DFT results

SiO2(101) (α-cristobalite, 4.9 single silanols/nm²), band of the O-H stretch of hydrogen-bonded OH bonded to Si (the higher in wavenumber of 2 such; one mode per cell) at the reacting site after the step O-HfCl3* + HCOOH → O-HfCl2(O2CH)* + HCl (earlier: HfCl4 binds at O-H and loses Cl as HCl), in-plane cell area of 1.6 nm² / r2SCAN+rVV10 (remark: such values missed their lab check in r2SCAN+rVV10; the product may have lower forms; rough for a hydrogen-bonded group) / Morse-corrected vibrational frequency: 3488 cm⁻¹